Calculated properties

LaAl (Cmcm, #63), spin polarisation off by r²SCAN → mass density 4.60 g/cm3, cohesive energy (E<sub>coh</sub>) 4.17 eV/atom, density of states at the Fermi level 0.797 per eV per atom
K<sub>2</sub>FeIO<sub>6</sub> (Fm-3m, #225) by r²SCAN+rVV10 → ΔH<sub>f</sub> -1.28 eV/atom
Ni<sub>2</sub>(AsO<sub>4</sub>)Cl (I4<sub>1</sub>/amd, #141) by r²SCAN+U → ΔH<sub>f</sub> -1.25 eV/atom
U<sub>3</sub>Pt<sub>2</sub>Si<sub>4</sub> (P-62m, #189), spin polarisation off by r²SCAN → calculated band gap E<sub>g</sub> 0.00 eV
CsCuTe<sub>2</sub> (Pmmm, #47) by r²SCAN → cell volume per atom 39.4 A^3/atom
KGd<sub>2</sub>CuS<sub>4</sub> (Cmcm, #63) by r²SCAN+rVV10 → cell volume per atom 22.9 A^3/atom
Rh<sub>2</sub>NbAl (Fm-3m, #225) by PBE → cell volume per atom 15.2 A^3/atom
K2MnCl6 (Fm-3m) by r²SCAN+U+rVV10 fit to orders, mean field → Néel temperature in the mean-field approximation from a fit to the energies of magnetic configurations 9 K
CsZn2AlS4 (Ima2) by PBE → mass density 2.93 g/cm3, energy relative to the most stable decomposition products 49 meV atom⁻¹, cohesive energy (E<sub>coh</sub>) 3.36 eV/atom
NaLiIn2Po4 (I-4) by r²SCAN+rVV10 → ΔH<sub>f</sub> -0.51 eV/atom
RbI<sub>3</sub> (Pa-3, #205) by r²SCAN+rVV10 → cell volume per atom 45.3 A^3/atom
Pd<sub>4</sub>O<sub>3</sub>Cl<sub>2</sub> (I-4m2, #119) by r²SCAN+rVV10 → ΔH<sub>f</sub> -0.58 eV/atom
NiMnO<sub>2</sub> (R-3m, #166) by r²SCAN → net magnetic moment μ 0.00 μ_B/atom
Ac<sub>2</sub>MnPdO<sub>6</sub> (Fm-3m, #225) by r²SCAN+U → mass density 9.14 g/cm3
Cs<sub>2</sub>LiAlF<sub>6</sub> (R-3m, #166) by r²SCAN → calculated band gap E<sub>g</sub> 8.38 eV
Rb<sub>2</sub>OsO<sub>4</sub> (P6<sub>3</sub>/mcm, #193) by r²SCAN → largest atomic magnetic moment 0.58 μ_B, net magnetization 0.00 T, magnetic energy difference ΔE = E<sub>other</sub> − E<sub>FM</sub> (lowest-energy other order) -129 meV per magnetic atom